First-principles data

Hf2MgSc8 in C2/m by DFT (r2SCAN) → ⟨q_Bader⟩(Sc) 0.73 e, ⟨q_Bader⟩(Mg) -0.92 e, ⟨q_Bader⟩(Hf) -2.47 e